Computed values

Compound, Space group, Case, Functional, Result
(10-10) Al3AuSi2Y3 surface, P-62m, 6.0 Å thick film, r2SCAN+SOC, density of states within about 0.2 eV of the Fermi level 0.231 states/eV per atom
N2Ru, Pnnm, -, HSE, density of states within about 0.2 eV of the Fermi level 0.221 states/eV per atom
AgRuSc4, P4/mmm, -, HISS, density of states within about 0.4 eV of the Fermi level 0.478 states/eV per atom
Mg3HgSe4, P-43m, -, mBEEF, volume 26.9 Å³/atom